{"formula": "MnFePd3Ni3", "sg": "Pmmm", "xc": "LDA", "mean density of states in a window of roughly ±0.4 eV centred on E_F [states/eV per atom]": 0.865, "spin polarisation near the Fermi level [%]": -23.24, "maximum local spin moment [Bohr magnetons]": 3.641}
{"formula": "VMoGe4", "sg": "P21/m", "case": "(010) surface, 3.4 Å film", "xc": "PBE", "work function φ [eV]": 4.4}
{"formula": "Ir2Ni", "sg": "P-3m1", "case": "(0001) slab, 6.4 Å film", "xc": "PBE", "work function φ [eV]": 5.6}
{"formula": "W3Te5S", "sg": "Cm", "xc": "LDA", "hole effective mass (harmonic mean over directions) [m_e]": 1.077}